Calculated properties

| Formula | System | Theory | Remark | Minimum interatomic distance to Ni [Å] |
|---|---|---|---|---|
| amorphous ZrSiO4 with one added Ni atom | charge 0 e, most stable site in each amorphous cell, cell-averaged | DFT (r2SCAN) | this method missed its lab check; a learned potential made the glass | 1.82 |
| amorphous TiSi2O6 with one added Ni atom | charge +2 e, most stable site in each amorphous cell, cell-averaged | DFT (r2SCAN) | this method missed its lab check; a learned potential made the glass | 1.92 |
| interstitial Ni atom in porous organosilicate glass (SiCOH) with two methyls per three Si atoms | charge 0 e, most stable site in each amorphous cell, cell-averaged | DFT (r2SCAN) | this method missed its lab check; the glass is a bond-switching model | 1.70 |
| additional Ni atom in organosilicate glass (SiCOH) with a 25% fraction of CH2 bridging groups | charge +1 e, most stable site in each amorphous cell, cell-averaged | DFT (r2SCAN) | this method missed its lab check; the glass is a bond-switching model | 1.86 |